First-principles data

compound, system, method, remark, shortest bond length Zr-O [Å], longest bond length Zr-O [Å], bond length Zr-Cl (to the adsorbate) [Å]
bare m-ZrO2(-111) surface, "surface Zr atom (bonded to 6 O, and to Cl of the adsorbate; 1.3 Å below the adsorbate-free surface's top heavy atom; one of 4 alike) beside reacted Si2Cl6 (split into Cl4Si2 (on O and Zr) and 2 × Cl (on Zr)), adsorption density 0.75 nm⁻²", r2SCAN+rVV10, other products may be lower, 2.07, 2.23, 2.54